With DFT-r2SCAN, we obtain for ordered Cs0.75Rb1.25O (Cm, no. 8) (remark: doubtful: it relaxed to a cell whose proportions differ from the given one's by over 8%) a volume of 31 Å³/atom.

With PET-MAD-S 1.6 (machine-learned potential), we obtain for Si5GeN8 (R-3m) a volume of 9 Å³/atom.